DFT results

According to DFT-r2SCAN, orthorhombic Cs2FeCrS4 (cesium iron chromium sulfide) (space group Fddd, No. 70) has a mean Fe spin moment together with the spin it induces in its surroundings of 3.96 Bohr magnetons and a mean Cr spin moment together with the spin it induces in its surroundings of 1.97 Bohr magnetons.
At the r2SCAN+rVV10 level, CsCeNiS3 (space group Cmcm) shows a mean Ni spin moment together with the spin it induces in its surroundings of 1 Bohr magnetons.
At the r2SCAN+U level, tetragonal K2EuCuCl6 (potassium europium copper chloride) (space group I4/mmm, No. 139) shows a mean Eu spin moment together with the spin it induces in its surroundings of 5.98 Bohr magnetons.
At the DFT-r2SCAN level, CaZnIrO5 (space group C2/c) shows a mean Ir spin moment together with the spin it induces in its surroundings of 2.72 Bohr magnetons.
According to DFT-r2SCAN, orthorhombic La2CuO4 (lanthanum copper oxide) (space group Cmce, No. 64) has a mean Cu spin moment together with the spin it induces in its surroundings of 0.64 Bohr magnetons.
According to r2SCAN+U, tetragonal BaFeF6 (barium iron fluoride) (space group I4/mmm, No. 139) has a mean Fe spin moment together with the spin it induces in its surroundings of 4 Bohr magnetons.
According to DFT-r2SCAN, Li4MnFeO6 (space group C2) has a mean Mn spin moment together with the spin it induces in its surroundings of 2.92 Bohr magnetons and a mean Fe spin moment together with the spin it induces in its surroundings of 3.95 Bohr magnetons.
According to DFT-r2SCAN, orthorhombic Sr2MnZrS5 (strontium manganese zirconium sulfide) (space group Cmc21, No. 36) has a mean Mn spin moment together with the spin it induces in its surroundings of 4.91 Bohr magnetons.